First-principles data

Task: estimate the HSE06 on r2SCAN geometries result for an In atom (bonded to 6 O at 2.09 to 2.36 Å) in melt-quenched amorphous InGaZnO4 (quench rate 270 K/ps) (undefected host, quenched structure no. 7) (remark: such values missed their lab check, which had only other elements; a learned potential made the glass).
Answer: quadrupole coupling C_Q of ¹¹⁵In 115 MHz